| Compound | Space group | Case | Theory | Energy of formation [eV per atom] |
|---|---|---|---|---|
| orthorhombic CoWBO6 | No. 33 | - | r2SCAN+U | -1.88 |
| triclinic MgGa2GeO6 | No. 2 | - | r²SCAN | -2.20 |
| orthorhombic BiSbS3 | No. 62 | spin-paired calculation | r2SCAN+rVV10 | -0.38 |
| orthorhombic Mn5SiO12 | No. 65 | - | r2SCAN+U | -2.01 |
| hexagonal La2HfO4 | No. 194 | - | r²SCAN | -3.28 |
| tetragonal Be2TeSe | No. 115 | - | r2SCAN+rVV10 | -0.66 |
| MnCo2Si2 | R-3m | no spin | r²SCAN | -0.11 |
| D022 MoNi3 | No. 139 | - | r²SCAN | -0.03 |
| monoclinic Zr3O | No. 12 | - | r²SCAN | -1.41 |
| hexagonal Ho3Mn3Fe8B4 | No. 191 | - | r²SCAN | -0.24 |
| orthorhombic Sn3VO5 | No. 59 | - | r2SCAN+U+rVV10 | -1.80 |
| rhombohedral ZrSnO3 | No. 167 | - | r2SCAN+rVV10 | -2.60 |
| rhombohedral Ni15S32 | No. 148 | - | r²SCAN | -0.41 |
| rhombohedral CsRbSrSi4 | No. 146 | - | r²SCAN | -0.24 |
| monoclinic Y6C3N2 | No. 12 | - | r2SCAN+rVV10 | -0.95 |
| monoclinic Y2Mn3P4 | No. 12 | - | r2SCAN+rVV10 | -1.11 |